Computed values

Within r²SCAN, an O atom (bonded to 2 In, 1 Ga and 1 Zn; 3.15 Å from the defect) at an O vacancy holding two H (charge 0; as two H on metals; the missing O was bonded to 1 Ga and 3 Zn; nearest metals Zn at 1.7 Å, Zn at 1.9 Å, Zn at 2.5 Å, Ga at 3.1 Å and In at 3.4 Å) in amorphous InGaZnO4 (a-InGaZnO4) (remark: such values missed their lab check; a learned potential made the glass) is found to have an oxygen-17 quadrupolar coupling C_Q of -2.98 MHz and an EFG tensor asymmetry of 0.42.